Compound & Space group & Case & Functional & Remark & Isotropic ⁸⁷Sr hyperfine coupling constant [MHz] & ⁸⁷Sr anisotropic hyperfine coupling b (A∥ = a + 2b) [MHz] \\
\hline
tetragonal SrTiO3 & I4/mcm, no. 140 & point defect Au_{Ti}, charge 0, spin 1/2, about C1 symmetry, nucleus: Sr with 12 O at 2.62 to 2.97 Å, 3.38 Å from the atom with the most spin & DD-PBE0 on HSE06 geometries & this charge is never the stable one; some of the distortion may be the host's own; the isotropic part lacks core polarization & 0.69 & -0.02 \\
ordered Hf0.5Zr0.5O2 & Pc, no. 7 & Sr_{Hf}–Ti_{Hf} pair, polar orthorhombic phase, Hf and Zr in alternate (001) planes, charge -1, spin 1/2, about C1 symmetry, nucleus: Sr with 8 O at 2.33 to 3.02 Å, part of the defect, 2.33 Å from the atom with the most spin & DD-PBE0 on HSE06 geometries & this charge is never the stable one; the isotropic part lacks core polarization & -18.9 & -6.74 \\